Calculated properties

GaSb, Pd interstitial, at the chemical-potential limit giving the lowest formation energy, Δμ(Pd) = -0.97 eV (elemental reference) by r2SCAN+rVV10 with HSE06 band edges (remark: an unsure finite-size correction; a lower state may be missing; not checked against measurements) → defect formation energy ΔHD,q (q = +2, EF = EV) 1.83 eV, defect formation energy ΔHD,q (q = 0, EF = EV) 1.56 eV, formation energy (EF = Eg/2) 1.56 eV